Calculated properties

As measured, GeTe (Fm-3m) has a density of 6.19 g/cm³ (β, cubic). As measured, GeTe (R3m) has a cohesive energy of 589 kJ/mol (heats of formation). With r2SCAN meta-GGA, we obtain for cubic GeTe a density of 6.19 g/cm³ and a cohesive energy of 3.07 eV/atom. With r2SCAN+U, we obtain for monoclinic Ge2V2O7 (#15) an energy of formation of -2.13 eV/atom. Calculations on the (100) facet of cubic SiAs4Se8 (#216) with r2SCAN+rVV10 yield a semilocal electron affinity of 4.39 eV and a semilocal ionisation energy of 5.10 eV. Calculations on Ag4CdGe2S7 (Cc) (no spin) with r2SCAN+rVV10 yield a density of 4.88 g/cm³ and a cohesive energy of 3.47 eV/atom. Calculations on orthorhombic Sc3NiSi3 (#62) with r2SCAN meta-GGA yield a mean energy of a set of vacancies of 1.84 eV. With r2SCAN meta-GGA, we obtain for rhombohedral Hf4N3 (#160) an elongation of the equilibrium shape of 1.11, a flatness of the equilibrium shape of 1, a share of the equilibrium shape on its main form of face of 53 %, a mean surface energy of the equilibrium shape of 2.00 J/m², a formation energy of a 5 nm particle of -1.428 eV per atom and a sphericity of the equilibrium shape of 0.92. With RPBE, we obtain for the (10-14) surface of CeZnGe (P63/mmc) an adsorption energy of O by RPBE of -2.29 eV, an adsorption energy of CO by RPBE of -1.26 eV and an adsorption energy of O less that of CO by RPBE of -1.03 eV. With r2SCAN meta-GGA, we obtain for rhombohedral Ti3Ga2C2 (#166) an energy of formation of -0.73 eV/atom.